Simulation summary

At the r2SCAN meta-GGA level, the La<sub>2</sub>Rh<sub>2</sub>Pd (100) surface in #127 (7.4 Å slab) shows a mean NN distance of 2.656 Å, a slab thickness d between the centres of the outermost atoms of 5.942 Å and a closest atom–atom distance of 2.603 Å.
At the PET-MAD-S 1.6 (machine-learned potential) level, Zn<sub>2</sub>SnSe<sub>2</sub>S<sub>2</sub> in #3 shows a Hill shear modulus of 25.89 GPa, a Young's modulus E in the Hill approximation of 65.33 GPa, a highest zone-center phonon frequency of the computed cell of 320.0 cm^-1, an energy of mixing ΔE<sub>mix</sub> (reference states: Zn<sub>2</sub>SnSe<sub>4</sub> and Zn<sub>2</sub>SnS<sub>4</sub>, both in space group P-42m) of 4.086 meV per atom, a polycrystalline Poisson's ratio ν (Hill average) of 0.262 and a polycrystalline longitudinal sound velocity of 4.147 km s⁻¹.
At the HSE06 hybrid DFT level, As substituting for N in Ba4N2FBr in R-3m (1 in 8) shows a substitution energy of -0.72 eV.
According to DFT (PBEsol), Fe<sub>5</sub>B<sub>2</sub>Ge in #140 has a total magnetic moment per atom of 1.05 μ_B/atom.